Calculated properties

ωB97M-V//ωB97X-D3(BJ) predicts that gaseous Cu(Me-amd)2 (name: bis(N,N'-dimethylacetamidinato)copper) (remark: a ground state's spin is unsure) has a cation relaxation energy (E<sub>relaxed</sub> − E<sub>neutral</sub> geometry) of -0.16 eV.
ωB97M-V//ωB97X-D3(BJ) gives gaseous W(CO)4(PMe3) (name: tetracarbonyl(trimethylphosphine)tungsten) a cation relaxation energy (E<sub>relaxed</sub> − E<sub>neutral</sub> geometry) of -0.24 eV and a change in anion energy upon geometry optimization from the neutral structure of -0.16 eV.
ωB97M-V//ωB97X-D3(BJ) gives gaseous Pt(CO)3(NMe3) (name: tricarbonyl(trimethylamine)platinum) a cation relaxation energy (E<sub>relaxed</sub> − E<sub>neutral</sub> geometry) of -0.85 eV.
ωB97M-V//ωB97X-D3(BJ) gives gaseous Te(NH2)(NEt2) (name: amido(diethylamido)tellurium) (remark: the ion is at best metastable) a cation relaxation energy (E<sub>relaxed</sub> − E<sub>neutral</sub> geometry) of -0.86 eV.